Computed values

Q: What does DFT-PBEsol give for Zn$_{4}$S$_{2}$SeTe (P3m1) (remark: doubtful: the gap is so narrow that the bands may be inverted)?
A: The hole mass (harmonic mean over directions) is 0.246 m_e.

Task: estimate the DFT-PBEsol result for Cd5ZnS4Te2 (Cm).
Answer: hole mass (harmonic mean over directions) 0.223 m_e, shear modulus (Hill average) 17.24 GPa, Young's modulus (Hill average) 46.79 GPa, highest zone-centre vibration of the computed cell 297.5 cm⁻¹, Poisson's ratio (Hill average) 0.357 and longitudinal speed of sound in a polycrystal 3.841 km/s

Task: estimate the DFT-r2SCAN result for BaAs$_{2}$Bi (C2/m) (remark: doubtful: the gap is so narrow that the bands may be inverted).
Answer: hole mass (harmonic mean over directions) 0.774 m_e

Q: What does DFT-PBEsol give for Au2Al2SeS3 (Cm) (remark: doubtful)?
A: The hole mass (harmonic mean over directions) is 0.442 m_e.

Task: estimate the DFT-PBEsol result for Ba$_{4}$Tl$_{3}$InBi$_{3}$As (Cm).
Answer: hole mass (harmonic mean over directions) 0.477 m_e, shear modulus (Hill average) 15.65 GPa, Young's modulus (Hill average) 40.09 GPa, highest zone-centre vibration of the computed cell 132.5 cm⁻¹, energy of mixing from Ba4Tl3InAs4 and Ba4Tl3InBi4 in the Cm structure 8.997 meV/atom and Poisson's ratio (Hill average) 0.281

Q: What does r2SCAN+D3(BJ)-ATM give for MgLu$_{2}$SiO$_{6}$ (R-3) (remark: doubtful)?
A: The hole mass (harmonic mean over directions) is 2.244 m_e.

Task: estimate the r2SCAN+rVV10 result for Ba2AuN (R3m) (remark: doubtful).
Answer: hole mass (harmonic mean over directions) 1.177 m_e

Q: What does DFT (LDA) give for CdY2PbO6 (R3)?
A: The hole mass (harmonic mean over directions) is 1.780 m_e.

Q: What does DFT-PBEsol give for Ca$_{2}$CdZnTe$_{4}$ (I-4)?
A: The hole mass (harmonic mean over directions) is 0.737 m_e, the shear modulus (Hill average) is 4.94 GPa, the Young's modulus (Hill average) is 14.01 GPa, the elastic constant C11 is 50.11 GPa and the elastic constant C12 is 32.84 GPa.

Task: estimate the DFT (LDA) result for Al$_{5}$P$_{4}$As (R3m).
Answer: hole mass (harmonic mean over directions) 0.364 m_e

Q: What does r2SCAN+SOC give for RbIrS2 (P-3m1)?
A: The hole mass (harmonic mean over directions) is 1.079 m_e.

Q: What does r2SCAN+D3(BJ) give for YPSe4 (P-1) (remark: doubtful)?
A: The hole mass (harmonic mean over directions) is 1.137 m_e.

Task: estimate the PBEsol+D3(BJ) result for Sn$_{3}$S$_{2}$Se$_{4}$ (P3m1).
Answer: hole mass (harmonic mean over directions) 0.559 m_e

Q: What does HSE06+D3(BJ) give for Hg$_{4}$Br$_{5}$ClI$_{2}$ (Fmm2)?
A: The hole mass (harmonic mean over directions) is 0.755 m_e and the highest zone-centre vibration of the computed cell is 237.2 cm⁻¹.

Q: What does DFT-PBEsol give for Rb$_{2}$H$_{2}$S (I4/mmm) (remark: doubtful)?
A: The hole mass (harmonic mean over directions) is 2.251 m_e.

Task: estimate the DFT-PBEsol result for Li$_{2}$TiF$_{6}$ (Fm-3m) (remark: doubtful).
Answer: hole mass (harmonic mean over directions) 3.108 m_e